{"formula": "cubic niobium(IV) carbide", "sg": "#225", "case": "Tiᵢ center", "xc": "optB86b-vdW on r2SCAN geometries", "remark": "not checked against measurements", "E_sol(Ti) vs. bulk Ti [eV]": 7.39}
{"formula": "hafnon (hafnium orthosilicate)", "case": "La_{Hf}–Al_{Si} complex, charge -1, spin 1/2, about C1 symmetry, nucleus: O with 1 Al at 1.75 Å and 2 Hf at 2.05 to 2.80 Å, with the most spin", "xc": "PBEsol on HSE06 geometries", "isotropic hyperfine interaction with the oxygen-17 nucleus [MHz]": -22.2, "anisotropic part b of the ¹⁷O hyperfine interaction (A∥ = a_iso + 2b) [MHz]": -83.1, "¹⁷O CQ [MHz]": -9.46, "Voronoi spin population of the atom [electrons]": 0.538}
{"formula": "perovskite-type SrTiO₃/SrHfO₃ superlattice with (001) interfaces", "case": "1 cation layers alternating with 3, unstressed Pc phase", "xc": "DFT-PBEsol", "remark": "not checked against measurements", "lowest zone-center optical phonon frequency of the 80-atom cell without LO-TO splitting [cm-1]": 56, "frequency of the highest zone-center optical mode (80 atoms per cell, no LO/TO splitting) [cm-1]": 822}
{"formula": "Ru(0001) surface with a (2×2) overlayer of O in hcp hollows at 0.25 ML coverage", "case": "band of the C-H stretch of CH3 bonded to Al and Ru (the higher in wavenumber of 2 such; one mode per cell) at the reacting site after the step AlMe3 → AlMe2* + Me*, 1.0 nm² surface cell", "xc": "r2SCAN+rVV10", "remark": "not checked against measurements; the product may have lower forms", "IIR per cell (E ⊥ surface) [km/mol]": 1.9}
{"formula": "the gas-phase protolysis SiI(OCH3)3 + HI → SiI2(OCH3)2 + CH3OH", "xc": "ωB97M-V//ωB97X-D3(BJ)", "ΔHr(T = 298 K) [kJ/mol]": 45.0, "molar Gibbs energy change on reaction at 100 °C and a pressure of 1 bar [kJ/mol]": 39.1, "molar Gibbs energy change on reaction at 200 °C and a pressure of 1 bar [kJ/mol]": 37.3, "molar Gibbs energy change on reaction at 300 °C and a pressure of 1 bar [kJ/mol]": 35.5, "molar Gibbs energy change on reaction at 400 °C and a pressure of 1 bar [kJ/mol]": 33.7}
{"formula": "ZnTe (F-43m) with 6.25% of the Zn atoms replaced by Cu (1.1×10²¹ cm⁻³)", "case": "periodic doping with neutral atoms, cell held at the pristine r2SCAN+rVV10 size and shape", "xc": "DFT-r2SCAN", "remark": "not checked against measurements", "Δ(EV − EF) due to SOC for the undoped host with rigid bands at the same hole concentration p [eV]": 0.173}
{"formula": "bilayer of GaSe-type GaInSe2 (Se-In-Ga-Se from the bottom) on GaSe-type GaInSe2 (Se-Ga-In-Se from the bottom) in AbbA BccB stacking", "case": "anion positions in capital letters, lowest atomic plane first", "xc": "rev-vdW-DF2", "remark": "not checked against measurements", "VBM energy with the top-side vacuum level set to zero [eV]": -5.684, "energy of the conduction band bottom with the top-side vacuum level set to zero [eV]": -4.727}
{"formula": "H_i near the SiO₂/Si-strained Si₀.₅Ge₀.₅(001) interface", "case": "1.1 Å from interface 2 in a-SiO₂, bonded to 2 Si for q = +1 and to 1 Si for q = -1", "xc": "TASK", "remark": "one site in one model; one charge is only metastable; its rebonding leaves an atom further out short of a bond; its depth differs with its charge; the same calculation in HSE06 missed its lab check", "defect transition level (+1/0) above EV of Si₀.₅Ge₀.₅ [eV]": -0.06}